Computed values

## monoclinic zirconium(IV) oxide in #14, W at the Zr position, charge 0, spin 1, about C1 symmetry, nucleus: O with 1 W at 2.15 Å and 3 Zr at 2.16 to 2.27 Å, 2.15 Å from the atom with the most spin
PBEsol on HSE06 geometries results
isotropic ¹⁷O hyperfine coupling a: 1.36 MHz
axial ¹⁷O hyperfine coupling b (A∥ = a + 2b): 2.03 MHz
quadrupole coupling eQVzz/h of ¹⁷O: -1.93 MHz
net spin on the atom (in its Voronoi cell): 0.066 electrons

## θ-Al2O3 in C2/m, Hf on Al's site next to Mg on Al's site, charge +1, spin 1/2, on the Al site with 6 O at a mean 1.93 Å and the Al site with 6 O at a mean 1.93 Å, about C1 symmetry, nucleus: O with 2 Al at 1.83 to 1.96 Å and 1 Mg at 2.08 Å, with the most spin
PBEsol on HSE06 geometries results
remark: HSE06, which gave the structure, may spread the hole too far
isotropic ¹⁷O hyperfine coupling a: -18.7 MHz
axial ¹⁷O hyperfine coupling b (A∥ = a + 2b): -64.2 MHz
quadrupole coupling eQVzz/h of ¹⁷O: -5.99 MHz
net spin on the atom (in its Voronoi cell): 0.433 electrons

## rutile tin(IV) oxide, Cd at the Sn position, charge -1, spin 1/2, about C2h symmetry, nucleus: O with 2 Sn at 2.01 Å and 1 Cd at 2.16 Å, 3.05 Å from the atom with the most spin, mean of 2 alike
r²SCAN on HSE06 geometries results
remark: in a test radical the isotropic part was over 25% off the all-electron value
isotropic ¹⁷O hyperfine coupling a: -22.8 MHz
axial ¹⁷O hyperfine coupling b (A∥ = a + 2b): -13.8 MHz

## α-quartz silicon(IV) oxide, complex of C at the O position and Zr at the Si position, charge +1, spin 1/2, about C1 symmetry, nucleus: O with 2 Si at 1.60 to 1.61 Å, 3.12 Å from the atom with the most spin
DD-PBE0 on HSE06 geometries results
remark: a lower, rearranged state exists
isotropic ¹⁷O hyperfine coupling a: -4.56 MHz
axial ¹⁷O hyperfine coupling b (A∥ = a + 2b): -1.04 MHz
quadrupole coupling eQVzz/h of ¹⁷O: -5.42 MHz
net spin on the atom (in its Voronoi cell): 0.009 electrons

## zircon-type ZrSiO4, complex of La at the Zr position and N at the O position, charge +1, spin 1/2, about C1 symmetry, nucleus: O with 1 Si at 1.61 Å, 1 Zr at 2.17 Å and 1 La at 2.29 Å, 4.84 Å from the atom with the most spin
r²SCAN on HSE06 geometries results
remark: a lower, rearranged state exists; in a test radical the isotropic part was over 25% off the all-electron value
isotropic ¹⁷O hyperfine coupling a: -4.92 MHz
axial ¹⁷O hyperfine coupling b (A∥ = a + 2b): -1.47 MHz

## tetragonal strontium titanium trioxide in #140, Tc at the Ti position, charge -1, spin 1, about C2h symmetry, nucleus: O with 1 Ti at 1.93 Å, 1 Tc at 1.98 Å and 2 Sr at 2.68 to 2.69 Å, 1.98 Å from the atom with the most spin, mean of 2 alike
DD-PBE0 on HSE06 geometries results
remark: some of the distortion may be the host's own
isotropic ¹⁷O hyperfine coupling a: 0.69 MHz
axial ¹⁷O hyperfine coupling b (A∥ = a + 2b): 3.33 MHz
quadrupole coupling eQVzz/h of ¹⁷O: -2.29 MHz
net spin on the atom (in its Voronoi cell): 0.098 electrons

## A-lanthanum sesquioxide, complex of Ge at the La position and a native O interstitial, charge +2, spin 1/2, about C1 symmetry, nucleus: O with 1 O at 1.32 Å and 5 La at 2.61 to 3.20 Å, 1.32 Å from the atom with the most spin
HSE06 results
isotropic ¹⁷O hyperfine coupling a: -33.5 MHz
axial ¹⁷O hyperfine coupling b (A∥ = a + 2b): -65.8 MHz
quadrupole coupling eQVzz/h of ¹⁷O: -14.2 MHz
field-gradient asymmetry η: 0.89
net spin on the atom (in its Voronoi cell): 0.364 electrons
net s spin on the atom (in its PAW sphere): 0.006 electrons

## wurtzite ZnO in P63mc, Ag on Zn's site next to Mg on Zn's site, charge 0, spin 1/2, about C1 symmetry, nucleus: O with 4 Zn at 1.98 to 2.00 Å, 3.05 Å from the atom with the most spin
r²SCAN on HSE06 geometries results
remark: in a test radical the isotropic part was over 25% off the all-electron value
isotropic ¹⁷O hyperfine coupling a: -5.23 MHz
axial ¹⁷O hyperfine coupling b (A∥ = a + 2b): -2.28 MHz

## beta-gallium sesquioxide, Sr at the Ga position, charge +1, spin 1, on the Ga site with 6 O at a mean 2.00 Å, about Cs symmetry, nucleus: O with 3 Ga at 1.87 to 2.08 Å, 2.36 Å from the atom with the most spin, mean of 2 alike
DD-PBE0 on HSE06 geometries results
remark: a lower, rearranged state exists
isotropic ¹⁷O hyperfine coupling a: -35.6 MHz
axial ¹⁷O hyperfine coupling b (A∥ = a + 2b): -26.8 MHz
net spin on the atom (in its Voronoi cell): 0.326 electrons

## monoclinic hafnium(IV) oxide in #14, complex of Ba at the Hf position and Ta at the Hf position, charge -2, spin 1/2, about C1 symmetry, nucleus: O with 1 Hf at 1.99 Å, 1 Ta at 1.99 Å and 1 Ba at 2.55 Å, 1.99 Å from the atom with the most spin
r²SCAN on HSE06 geometries results
remark: in a test radical the isotropic part was over 25% off the all-electron value
isotropic ¹⁷O hyperfine coupling a: 1.46 MHz
axial ¹⁷O hyperfine coupling b (A∥ = a + 2b): -3.33 MHz

## bixbyite diindium trioxide, complex of Ga at the In position and Mo at the In position, charge +1, spin 1, on the In site with 6 O at a mean 2.18 Å and the In site with 6 O at a mean 2.19 Å, about C1 symmetry, nucleus: O with 1 Mo at 2.00 Å, 1 Ga at 2.24 Å and 2 In at 2.24 to 2.27 Å, 2.0 Å from the atom with the most spin
PBEsol on HSE06 geometries results
remark: not a gapped ground state in this method
isotropic ¹⁷O hyperfine coupling a: -1.43 MHz
axial ¹⁷O hyperfine coupling b (A∥ = a + 2b): -2.47 MHz
net spin on the atom (in its Voronoi cell): 0.037 electrons

## quartz-type germanium(IV) oxide, complex of Al at the Ge position and N at the O position, charge +1, spin 1/2, about C1 symmetry, nucleus: O with 1 Al at 1.70 Å and 1 Ge at 1.71 Å, 2.56 Å from the atom with the most spin
PBEsol on HSE06 geometries results
isotropic ¹⁷O hyperfine coupling a: -20.6 MHz
axial ¹⁷O hyperfine coupling b (A∥ = a + 2b): -3.01 MHz
quadrupole coupling eQVzz/h of ¹⁷O: -5.31 MHz
net spin on the atom (in its Voronoi cell): 0.021 electrons

## ordered Hf0.5Zr0.5O2 in #7, complex of N at the O position and Y at the Zr position, polar orthorhombic phase, Hf and Zr in alternate (001) planes, charge +3, spin 1/2, on the O site with 1 Hf and 2 Zr at a mean 2.11 Å, about C1 symmetry, nucleus: O with 1 N at 1.35 Å, 1 Zr at 2.24 Å, 1 Hf at 2.30 Å and 1 Y at 2.45 Å, 1.35 Å from the atom with the most spin
PBEsol on HSE06 geometries results
isotropic ¹⁷O hyperfine coupling a: -9.46 MHz
axial ¹⁷O hyperfine coupling b (A∥ = a + 2b): -23.8 MHz
quadrupole coupling eQVzz/h of ¹⁷O: -11.2 MHz
net spin on the atom (in its Voronoi cell): 0.138 electrons

## B1 magnesium monoxide, complex of Ti at the Mg position and a Mg-site vacancy, charge +1, spin 1/2, about Cs symmetry, nucleus: O with 6 Mg at 2.08 to 2.14 Å, 2.94 Å from the atom with the most spin, mean of 2 alike
r²SCAN on HSE06 geometries results
remark: HSE06, which gave the structure, may spread the hole too far; in a test radical the isotropic part was over 25% off the all-electron value
isotropic ¹⁷O hyperfine coupling a: -3.74 MHz
axial ¹⁷O hyperfine coupling b (A∥ = a + 2b): -5.86 MHz

## anatase titanium(IV) oxide in #141, complex of Y at the Ti position and Y at the Ti position, charge -1, spin 1/2, about C1 symmetry, nucleus: O with 2 Ti at 2.05 to 2.25 Å and 1 Y at 2.37 Å, with the most spin
HSE06 results
isotropic ¹⁷O hyperfine coupling a: -47.5 MHz
axial ¹⁷O hyperfine coupling b (A∥ = a + 2b): -131 MHz
quadrupole coupling eQVzz/h of ¹⁷O: -14.9 MHz
field-gradient asymmetry η: 0.29
net spin on the atom (in its Voronoi cell): 0.903 electrons
net s spin on the atom (in its PAW sphere): 0.013 electrons

## zircon-type hafnium(IV) silicate, complex of Ti at the Hf position and an O-site vacancy, charge -2, spin 1, about Cs symmetry, nucleus: O with 1 Si at 1.69 Å and 2 Hf at 2.14 to 2.22 Å, 3.97 Å from the atom with the most spin
r²SCAN on HSE06 geometries results
remark: in a test radical the isotropic part was over 25% off the all-electron value
isotropic ¹⁷O hyperfine coupling a: 4.29 MHz
axial ¹⁷O hyperfine coupling b (A∥ = a + 2b): -0.23 MHz

## cubic yttrium sesquioxide in #206, complex of Al at the Y position and the H interstitial, charge 0, spin 1/2, on the Y site with 6 O at a mean 2.28 Å, about C1 symmetry, nucleus: O with 4 Y at 2.23 to 2.31 Å and 1 H at 2.49 Å, 2.49 Å from the atom with the most spin
DD-PBE0 on HSE06 geometries results
remark: this charge is never the stable one
isotropic ¹⁷O hyperfine coupling a: -10.4 MHz
axial ¹⁷O hyperfine coupling b (A∥ = a + 2b): -5.78 MHz
quadrupole coupling eQVzz/h of ¹⁷O: -0.52 MHz
net spin on the atom (in its Voronoi cell): 0.032 electrons